First-principles data

According to DFT (PBEsol), InGaAl4P6 in P3m1 has a calculated bandgap of 1.1 eV.
According to PET-OMAD-S (machine-learned potential), Ba2Ta2O7 in C2/m, monoclinic (remark: without LO-TO splitting) has a highest-frequency Γ mode without LO–TO splitting of 856 1/cm.
According to HISS, MnPt5 in Cmmm (-1% biaxial strain in the (010) plane) has a density of electronic states g(E) within roughly 0.2 eV on either side of the Fermi level of 0.333 states/eV per atom, a spin polarisation near the Fermi level of -4.54 %, a max. atomic spin moment ms of 4.414 Bohr magnetons, a strain energy per atom of 2.198 meV/atom and a mean in-plane stress (negative in compression) of -2.580 GPa.
At the r2SCAN meta-GGA level, Hf4AlPC2 in P-6m2 shows a frequency of the lowest Γ-point optical mode (negative values denote imaginary frequencies) of 70.15 1/cm.
According to GFN1-xTB (tight binding), BP in P-6m2, hexagonal (under uniaxial strain of -1% in the [1-100] direction) has a strain energy per atom of 1.765 meV/atom and a uniaxial stress (+ tensile, − compressive) of -3.556 GPa.
At the GFN1-xTB (tight binding) level, 3R-NbS2 ((0001) biaxial strain, ε = +1%) (remark: doubtful: it relaxed to a cell whose proportions differ from the given one's by over 8%) shows a frequency of the lowest Γ-point optical mode (negative values denote imaginary frequencies) of 148.8 1/cm.
According to r²SCAN+D3(BJ)-ATM, ZnBeSe2 in I-42d, tetragonal has a static dielectric constant ε0 of 9.
According to HISS+SOC, WNbS2TeSe in Pm, monoclinic (remark: doubtful: it includes the strain energy of another functional's geometry) has a ΔE_mix vs. R3m WNbS2Se2 and R3m WNbS2Te2 of -7.547 meV/atom.
At the WC level, Hf2ZrN2 in R-3m shows a density of electronic states g(E) within roughly 0.2 eV on either side of the Fermi level of 0.363 states/eV per atom.
At the DFT (PBEsol) level, Ba2PbSnSe3S in Pm (remark: doubtful) shows an orientationally averaged effective hole mass (harmonic average) of 0.386 mₑ.
At the MS0 level, P2Se5 in Fdd2, orthorhombic (remark: doubtful) shows an orientationally averaged effective hole mass (harmonic average) of 1.699 mₑ.
At the DFT (PBEsol) level, Ir4Fe in R-3m shows a transverse sound velocity vt of the polycrystalline aggregate of 3.212 km s⁻¹ and a Debye temperature ΘD from the average sound velocity of 444.8 K.